Calculated properties

With r2SCAN+rVV10 shifted to the HSE06 gap, we obtain for GaH$_2$P$_3$O$_{10}$·2H$_2$O (P2/c) a lowest photon energy with direct absorption coefficient α$_{dir}$ ≥ 1 μm⁻¹ of 7.87 eV, a calculated absorption onset energy minus bandgap of 0.40 eV, a lowest photon energy with direct absorption coefficient α$_{dir}$ ≥ 10 μm⁻¹ of 9.13 eV, a direct optical absorption coefficient α at λ = 589 nm of 0.00 per μm and a limiting efficiency of a 0.5-micrometre-thick solar cell based on the direct absorption spectrum of 0.0 %. Calculations on ZnFeSi$_4$O$_{10}$ (P4/ncc) with r2SCAN+U shifted to the HSE06 gap yield a lowest photon energy with direct absorption coefficient α$_{dir}$ ≥ 1 μm⁻¹ of 5.54 eV, a calculated absorption onset energy minus bandgap of 1.29 eV, a lowest photon energy with direct absorption coefficient α$_{dir}$ ≥ 10 μm⁻¹ of 5.91 eV, a direct optical absorption coefficient α at λ = 589 nm of 0.00 per μm and a limiting efficiency of a 0.5-micrometre-thick solar cell based on the direct absorption spectrum of 0.0 %. Calculations on Tutton salt Rb$_2$Zn(SO$_4$)$_2$·6H$_2$O with r2SCAN shifted to the HSE06 gap yield a lowest photon energy with direct absorption coefficient α$_{dir}$ ≥ 1 μm⁻¹ of 7.98 eV, a calculated absorption onset energy minus bandgap of 1.13 eV, a lowest photon energy with direct absorption coefficient α$_{dir}$ ≥ 10 μm⁻¹ of 8.92 eV, a direct optical absorption coefficient α at λ = 589 nm of 0.00 per μm and a limiting efficiency of a 0.5-micrometre-thick solar cell based on the direct absorption spectrum of 0.0 %. With r2SCAN+rVV10 shifted to the HSE06 gap, we obtain for C$_{14}$H$_{14}$Br$_2$N$_4$Pb (P2/c) a lowest photon energy with direct absorption coefficient α$_{dir}$ ≥ 1 μm⁻¹ of 2.97 eV, a calculated absorption onset energy minus bandgap of 0.04 eV, a lowest photon energy with direct absorption coefficient α$_{dir}$ ≥ 10 μm⁻¹ of 3.66 eV, a direct optical absorption coefficient α at λ = 589 nm of 0.00 per μm and a limiting efficiency of a 0.5-micrometre-thick solar cell based on the direct absorption spectrum of 3.7 %. Calculations on NaFeCl$_3$ (P2$_1$/m) with r2SCAN+U+rVV10 shifted to the HSE06 gap yield a lowest photon energy with direct absorption coefficient α$_{dir}$ ≥ 1 μm⁻¹ of 4.11 eV, a calculated absorption onset energy minus bandgap of 0.35 eV, a lowest photon energy with direct absorption coefficient α$_{dir}$ ≥ 10 μm⁻¹ of 5.17 eV, a direct optical absorption coefficient α at λ = 589 nm of 0.00 per μm and a limiting efficiency of a 0.5-micrometre-thick solar cell based on the direct absorption spectrum of 0.2 %. With r2SCAN shifted to the HSE06 gap, we obtain for Ag5Cu3HP4O16 (C2/c) a lowest photon energy with direct absorption coefficient α$_{dir}$ ≥ 1 μm⁻¹ of 3.07 eV, a calculated absorption onset energy minus bandgap of 0.08 eV, a lowest photon energy with direct absorption coefficient α$_{dir}$ ≥ 10 μm⁻¹ of 3.30 eV, a direct optical absorption coefficient α at λ = 589 nm of 0.00 per μm and a limiting efficiency of a 0.5-micrometre-thick solar cell based on the direct absorption spectrum of 3.8 %. With r2SCAN+rVV10 shifted to the HSE06 gap, we obtain for C$_{10}$H$_9$AgF$_3$N$_3$O$_3$S (P$\bar{1}$) a lowest photon energy with direct absorption coefficient α$_{dir}$ ≥ 1 μm⁻¹ of 5.20 eV, a calculated absorption onset energy minus bandgap of 0.42 eV, a lowest photon energy with direct absorption coefficient α$_{dir}$ ≥ 10 μm⁻¹ of 5.62 eV, a direct optical absorption coefficient α at λ = 589 nm of 0.00 per μm and a limiting efficiency of a 0.5-micrometre-thick solar cell based on the direct absorption spectrum of 0.0 %. With r2SCAN+U shifted to the HSE06 gap, we obtain for Mg$_2$NiF$_6$ (P4$_2$/mnm) a lowest photon energy with direct absorption coefficient α$_{dir}$ ≥ 1 μm⁻¹ of 7.03 eV, a calculated absorption onset energy minus bandgap of 0.39 eV, a lowest photon energy with direct absorption coefficient α$_{dir}$ ≥ 10 μm⁻¹ of 7.08 eV, a direct optical absorption coefficient α at λ = 589 nm of 0.00 per μm and a limiting efficiency of a 0.5-micrometre-thick solar cell based on the direct absorption spectrum of 0.0 %. Calculations on CsLi$_2$BrCl$_2$ (Cmcm) with r2SCAN+rVV10 shifted to the HSE06 gap yield a lowest photon energy with direct absorption coefficient α$_{dir}$ ≥ 1 μm⁻¹ of 6.55 eV, a calculated absorption onset energy minus bandgap of 0.13 eV, a lowest photon energy with direct absorption coefficient α$_{dir}$ ≥ 10 μm⁻¹ of 7.30 eV, a direct optical absorption coefficient α at λ = 589 nm of 0.00 per μm and a limiting efficiency of a 0.5-micrometre-thick solar cell based on the direct absorption spectrum of 0.0 %. With r2SCAN shifted to the HSE06 gap, we obtain for β-UO$_2$(SO$_4$) a lowest photon energy with direct absorption coefficient α$_{dir}$ ≥ 1 μm⁻¹ of 4.21 eV, a calculated absorption onset energy minus bandgap of 0.04 eV, a lowest photon energy with direct absorption coefficient α$_{dir}$ ≥ 10 μm⁻¹ of 4.35 eV, a direct optical absorption coefficient α at λ = 589 nm of 0.00 per μm and a limiting efficiency of a 0.5-micrometre-thick solar cell based on the direct absorption spectrum of 0.0 %. With r2SCAN+rVV10 shifted to the HSE06 gap, we obtain for LiLaIn$_2$Cl$_6$ (C2/m) a lowest photon energy with direct absorption coefficient α$_{dir}$ ≥ 1 μm⁻¹ of 3.92 eV, a calculated absorption onset energy minus bandgap of 0.15 eV, a lowest photon energy with direct absorption coefficient α$_{dir}$ ≥ 10 μm⁻¹ of 4.43 eV, a direct optical absorption coefficient α at λ = 589 nm of 0.00 per μm and a limiting efficiency of a 0.5-micrometre-thick solar cell based on the direct absorption spectrum of 0.1 %. Calculations on Na3TiP3O9N (P1) with r2SCAN+U shifted to the HSE06 gap yield a lowest photon energy with direct absorption coefficient α$_{dir}$ ≥ 1 μm⁻¹ of 3.21 eV, a calculated absorption onset energy minus bandgap of 0.11 eV, a lowest photon energy with direct absorption coefficient α$_{dir}$ ≥ 10 μm⁻¹ of 6.24 eV, a direct optical absorption coefficient α at λ = 589 nm of 0.00 per μm and a limiting efficiency of a 0.5-micrometre-thick solar cell based on the direct absorption spectrum of 1.0 %. Calculations on SrPt(BO3)2 (R-3) with r2SCAN shifted to the HSE06 gap yield a lowest photon energy with direct absorption coefficient α$_{dir}$ ≥ 1 μm⁻¹ of 4.24 eV, a calculated absorption onset energy minus bandgap of 0.19 eV, a lowest photon energy with direct absorption coefficient α$_{dir}$ ≥ 10 μm⁻¹ of 4.47 eV, a direct optical absorption coefficient α at λ = 589 nm of 0.00 per μm and a limiting efficiency of a 0.5-micrometre-thick solar cell based on the direct absorption spectrum of 0.0 %. Calculations on Mg(O$_2$)F$_2$ (C2/m) with r2SCAN+rVV10 shifted to the HSE06 gap yield a lowest photon energy with direct absorption coefficient α$_{dir}$ ≥ 1 μm⁻¹ of 4.68 eV, a calculated absorption onset energy minus bandgap of 0.25 eV, a lowest photon energy with direct absorption coefficient α$_{dir}$ ≥ 10 μm⁻¹ of 5.10 eV, a direct optical absorption coefficient α at λ = 589 nm of 0.00 per μm and a limiting efficiency of a 0.5-micrometre-thick solar cell based on the direct absorption spectrum of 0.0 %. With r2SCAN shifted to the HSE06 gap, we obtain for MoTe$_2$O$_7$ (P2$_1$/c) a lowest photon energy with direct absorption coefficient α$_{dir}$ ≥ 1 μm⁻¹ of 4.12 eV, a calculated absorption onset energy minus bandgap of 0.08 eV, a lowest photon energy with direct absorption coefficient α$_{dir}$ ≥ 10 μm⁻¹ of 4.23 eV, a direct optical absorption coefficient α at λ = 589 nm of 0.00 per μm and a limiting efficiency of a 0.5-micrometre-thick solar cell based on the direct absorption spectrum of 0.0 %. Calculations on RbInO$_2$ (R$\bar{3}$m) with r2SCAN shifted to the HSE06 gap yield a lowest photon energy with direct absorption coefficient α$_{dir}$ ≥ 1 μm⁻¹ of 3.91 eV, a calculated absorption onset energy minus bandgap of 0.29 eV, a lowest photon energy with direct absorption coefficient α$_{dir}$ ≥ 10 μm⁻¹ of 4.64 eV, a direct optical absorption coefficient α at λ = 589 nm of 0.00 per μm and a limiting efficiency of a 0.5-micrometre-thick solar cell based on the direct absorption spectrum of 0.1 %.